With rev-vdW-DF2, we obtain for the reaction Rh(CH2CHCH2)* → Rh* + CH2CHCH2* on Al/Rh-terminated RhAl(110) precovered with 3.0 Cl per nm² (1.01 nm² cell) (remark: this method missed its lab check on clean surfaces' barriers; DFT didn't follow the whole path) an activation barrier for the back reaction starting from separately adsorbed products of 0.88 eV and a coverage-induced shift of the transition-state energy from its clean-surface value, both relative to the gas phase of 0.04 eV.